Simulation summary

* HfSiO4 in I41/amd, (110) surface, 4.6 Å film: r2SCAN average nearest-neighbor distance 1.721 Å, film thickness measured between the outermost atomic centers 4.210 Å, shortest interatomic distance 1.635 Å
* AgCoZr4 in P4/mmm, (110) surface plane, 4.5-Å-thick slab: HSE12s DOS within ~0.2 eV of E_F 0.625 states/eV per atom, maximum site-projected spin moment 1.850 μB
* Al2Ir in P31m, Zn substitutional on Al (Zn_Al) (13-fold site), substituted fraction x = 1/36: HSE06 DOS within ~0.4 eV of E_F 0.207 states/eV per atom
* D019 Ir3W, In substitutional on Ir (In_Ir), substituted fraction x = 1/18: r2SCAN cell parameter a 5.532 Å, unit-cell parameter c 4.432 Å, average bond length at the dopant site (12 nearest neighbors) 2.794 Å, change in cell volume per atom 1.546 %
* WMo3S3Se5 in Cm: r²SCAN+D3(BJ) cell parameter a 26.26 Å, b lattice parameter 3.252 Å, unit-cell parameter c 5.626 Å
* Ni4CaO8 in R-3m, Se substitutional on O (Se_O) (site 1 of 2), substituted fraction x = 1/16: PBEsol+DMFT largest persistent d-electron local moment in the paramagnet 1.797 μB, maximum instantaneous local moment of a d shell 1.855 μB
* VTaSi in Pnma, (001) surface plane, 3.9-Å-thick slab: LDA vacuum work function 4.45 eV
* Mo2W2NbS10 in Cm, freestanding sheet, 2 monolayers: r2SCAN vacuum work function 5.97 eV
* InAg2Sr2 in C2/c, (100) surface plane, 10.2-Å-thick slab: PET-MAD-S 1.6 (machine-learned potential) E_surf 0.60 J/m^2
* BaCa3Al8 in Cm: HSE06 DOS within ~0.4 eV of E_F 0.431 states/eV per atom
* ordered CdS0.75Te0.25 in Cm: r2SCAN computed band gap 0.24 eV
* Al2TeSe in P3m1, Zn substituting for Al (site 2 of 4), 1 in 16: HSE06+D3(BJ) (remark: doubtful) net spin magnetic moment per cell 0.500 μB, maximum site-projected spin moment 0.045 μB